DFT results

| Compound | Symmetry | System | Theory | Remark | Result |
|---|---|---|---|---|---|
| ZnAl | P4/mmm | - | SOGGA | doubtful: it includes the strain energy of another functional's geometry | energy of formation 0.0 eV/atom |
| Ca2Ni12P7 | P-6 | Mg_Ca defect (15-fold site), 1 out of 4 | MS-B86bl | - | density of states within about 0.4 eV of the Fermi level 0.531 states/eV per atom |
| SrCuTaS4 | P21/m | Cu_Ta^× defect, 28-atom supercell | LDA | - | calculated widest gap near the Fermi level 1.720 eV; calculated gap between filled and empty levels 0.052 eV |
| LaCo2BP | I4mm | P_B^× defect, 25-atom supercell | r²SCAN | - | mean outward shift of the defect site's first shell of neighbours 0.049 Å; largest shift of a host atom 0.055 Å |
| Ti5Zn2Al | I4/mmm | - | r²SCAN | - | energy of formation -0.3 eV/atom |
| Hf2CoNi6 | - | film, in (001) orientation,, approximately 12 Å thick, indexed in the unit cell of the ordered structure | TM | - | work function 5.0 eV |
| Y2PbTe4 | C2/m | (001) surface, 6.8 Å film | HSE12+SOC | - | calculated band gap 0.7 eV |
| MgAuIn | - | film, in (110) orientation,, around 9 Å in thickness | PBEsol | - | density of states within about 0.2 eV of the Fermi level 0.392 states/eV per atom |
| CaMg3O4 | Pmmm | F substituting for O (site 2 of 3), 1 in 16 | r2SCAN+D4 | - | calculated widest gap near the Fermi level 4.446 eV; calculated gap between filled and empty levels 0.000 eV |
| LiBa2ReN4 | P21/m | - | HSE06 | - | calculated widest gap near the Fermi level 2.883 eV; calculated gap between filled and empty levels 2.883 eV |
| TaCrB4 | P6/mmm | - | TM | - | density of states within about 0.2 eV of the Fermi level 0.321 states/eV per atom; spin polarisation near the Fermi level 23.81 %; largest spin moment on one atom 1.955 μB |
| MgInBr3 | Pnma | (010) surface, 3.9 Å film | AM05 | doubtful: it includes the strain energy of another functional's geometry | surface energy 0.1 J/m2 |
| Pt2Pd8MgInGe2 | I4/mmm | - | r²SCAN | - | volume 16 Å³/atom |
| WSnS2Se2 | P-6m2 | - | r2SCAN+SOC | - | density of states within about 0.4 eV of the Fermi level 0.276 states/eV per atom |
| TiO2 | P3121 | - | PBEsol | - | lattice constant a 5.707 Å; lattice constant c 6.269 Å |
| (100)-oriented Ca2AsH surface | P4/nmm | thickness t = 8.7 Å | LDA | - | electron affinity 2.0 eV |